Calculated properties

Q: What does r2SCAN give for Nb2Se3 [P21/m] (-1% biaxial strain in the (001) plane)?
A: The d_max from Nb to its first coordination shell is 2.985 Å and the lattice strain Δd/d_0 of the (001) planes is 0.719 %.